* gas-phase pre-insertion complex of WBr5 and GeH2 leading to W(GeH2Br)Br4, doublet: ωB97X-D3(BJ) distance between the W and Br atoms whose bond is broken in the reaction 2.60 angstrom, Mayer bond order (MBO) of the W–Br bond cleaved during the reaction 0.65, d(W–Ge) for the bond formed by the reaction 3.18 angstrom, bond order (Mayer) of the W–Ge bond formed on going from reactants to products 0.22, d(Ge–Br) for the bond formed by the reaction 2.49 angstrom, bond order (Mayer) of the Ge–Br bond formed on going from reactants to products 0.63
* exit-channel complex of the gas-phase WH3Br2 + AlH3 → WH4Br + AlH2Br ligand exchange, doublet: ωB97X-D3(BJ) distance between the W and Br atoms whose bond is broken in the reaction 4.25 angstrom, Mayer bond order (MBO) of the W–Br bond cleaved during the reaction 0.03, distance between the Al and H atoms whose bond is broken in the reaction 2.06 angstrom, Mayer bond order (MBO) of the Al–H bond cleaved during the reaction 0.15, d(W–H) for the bond formed by the reaction 1.70 angstrom, bond order (Mayer) of the W–H bond formed on going from reactants to products 0.79
* insertion reaction WBr5 + SiCl2 → W(SiBrCl2)Br4 in the gas phase: ωB97X-D3(BJ) (remark: the bond is only partly broken in the product) tungsten–bromine distance across the broken bond in the product 2.83 angstrom, Mayer bond order of the broken W-Br bond in the product 0.38, length of the newly formed W–Si bond in the product 2.50 angstrom, MBO of the newly formed W–Si bond in the product 0.86, length of the newly formed Si–Br bond in the product 2.25 angstrom, MBO of the newly formed Si–Br bond in the product 0.99
* the gas-phase protolysis W(NH2)3Br2 + NH3 → W(NH2)4Br + HBr: ωB97X-D3(BJ) distance between the W and Br atoms of the reacting bond in the first reactant 2.49 angstrom, W-Br Mayer BO (reacting bond, reactant 1) 0.90, atomic charge of W in the first reactant from Hirshfeld population analysis 0.57 e, bond distance d(H–N) (reactant 2, reacting bond) 1.01 angstrom, Mayer bond order of the reacting H-N bond in the second reactant 1.00
* the reactant complex of the gas-phase protolysis WBr5 + H2O2 → W(OOH)Br4 + HBr, doublet: ωB97X-D3(BJ) distance between the W and Br atoms whose bond is broken in the reaction 2.48 angstrom, Mayer bond order (MBO) of the W–Br bond cleaved during the reaction 1.00, distance between the H and O atoms whose bond is broken in the reaction 0.98 angstrom, Mayer bond order (MBO) of the H–O bond cleaved during the reaction 0.93, d(W–O) for the bond formed by the reaction 2.33 angstrom, bond order (Mayer) of the W–O bond formed on going from reactants to products 0.37